First-principles data

We ran HSE06 on r2SCAN geometries on a Zn atom (neighbours O at 1.93, 1.96 and 1.98 Å; nearest metal Ga at 2.91 Å; 2.03 Å from the defect) at an O vacancy (charge +1; the missing O was bonded to 2 Ga and 1 Zn; nearest metals Ga at 1.9 Å, Zn at 2.0 Å, Ga at 2.2 Å, Ga at 3.7 Å and Zn at 3.9 Å) in a-InGaZnO (In:Ga:Zn = 1:3:2) (remark: not checked against measurements; a learned potential made the glass; the isotropic part lacks core polarization; this form is never the stable one in HSE06) and found that its Fermi contact term a_iso for ⁶⁷Zn is 119 MHz, its principal ⁶⁷Zn HFCC (smallest in magnitude) is 112 MHz, its principal value of A(⁶⁷Zn) with the second-largest magnitude is 114 MHz and its ⁶⁷Zn hyperfine coupling Azz (largest-magnitude principal value) is 130 MHz.